DFT results

Task: estimate the optPBE-vdW result for LaO<sub>6</sub>OsSb (space group #149).
Answer: net magnetic moment μ 0.22 μB/atom

Task: estimate the r²SCAN+D3(BJ) result for monoclinic arsenic telluride (uniaxial [001] strain of +3%).
Answer: longest As–neighbour distance in the first coordination sphere 3.007 Å and average transverse strain -0.515 %

Q: What does HSE06 give for Ba<sub>2</sub>MgMoO<sub>6</sub> (space group #225)?
A: The formation energy per atom is -2.72 eV atom⁻¹.

Q: What does r2SCAN give for Cu<sub>3</sub>FeTi<sub>4</sub> (space group #123) (remark: doubtful)?
A: The shear sound speed (polycrystalline) is 2.590 km s⁻¹ and the Debye temperature (elastic) is 359.2 K.

Task: estimate the PBEsol result for AlAs<sub>5</sub>Ga<sub>6</sub>N<sub>2</sub> (space group #8) (uniaxial ε_[010] = -3.6%, ε<sub>⊥</sub> = 0).
Answer: calculated band-gap energy 0.00 eV

Q: What does HISS give for Al<sub>5</sub>Co<sub>4</sub>Ta (space group #123)?
A: The volume is 12.0 Å³ per atom.

Task: estimate the r2SCAN result for Ag<sub>4</sub>Ba<sub>2</sub>InSi<sub>3</sub> (space group #115).
Answer: volume 23.0 Å³ per atom

Task: estimate the LAK result for BaBiS<sub>3</sub> (space group #221).
Answer: formation energy per atom -0.93 eV atom⁻¹